DFT results

At the RPBE//r2SCAN+rVV10 level, the etch step (*Si)(*SiH)2SiF + HF(g) → (*SiH)2SiF2 + *SiH (HF breaking the Si-Si back bond) on Si(110) surface with each topmost Si atom bonded to one H atom (1.25 nm² cell) (remark: not checked against measurements) shows an adsorption energy before reaction (negative if bound) of -0.09 eV and a reaction energy (from the separated reactants to the product) of -0.66 eV. According to RPBE//r2SCAN+rVV10, the etch step F2(g) → F (near the surface, with no covalent bond to it) + F (on the site's own Si), with none of the surface's bonds parted, where F isn't free, but shares its unpaired electron with O, 2.1 Å away (the first reaction of F2 near the Si-O back bond of (*O)3SiF) on OH-covered SiO2 (101) surface (α-cristobalite model) with 4.9 (Si-O)3Si-OH groups per nm² (1.63 nm² cell) (remark: not checked against measurements) has an adsorption energy before reaction (negative if bound) of 0.07 eV.